Calculated properties

amorphous In2O3, In atom (bonded to 6 O; 3.83 Å from the defect) at interstitial H (charge -1; as a hydroxyl; nearest metals In at 2.7 Å, In at 2.8 Å, In at 2.9 Å, In at 3.2 Å and In at 3.7 Å) | r2SCAN (remark: such values missed their lab check, which had only other elements; a learned potential made the glass; metals trap two of the electrons, and in HSE06 such forms are almost never as stable as charge +1; the sign means little, as η is near 1) | quadrupole coupling constant C_Q of ¹¹⁵In: 239 MHz | asymmetry η_Q of the quadrupole coupling tensor: 0.96
4H-carborundum, carbon antisite on the silicon site neighboring a magnesium-for-silicon substitution, 4H polytype, charge -2, C1 symmetry, local vibrational mode: the highest of 4, mostly of atoms other than the defect's C, in a phonon gap | RPBE at r2SCAN's lattice (remark: its lab check passed, but had no case like this) | mode frequency (harmonic): 715 cm⁻¹